DD-PBE0 gives interstitial O in amorphous InGaZnO4 of low density (5.53 g/cm³) (at a site where it rests at charge 0 as a peroxide ion, with O bonded to Ga at 1.87 Å, Zn at 1.95 Å, and O bonded to Zn at 1.96 Å, Zn at 2.19 Å, Fermi level at the conduction band minimum, against ½O2) (remark: a learned potential made the glass; not checked against measurements, and a related check on crystals missed; one site in one model; includes a lasting rearrangement of the glass) a formation energy in charge state 0 of 1.12 eV.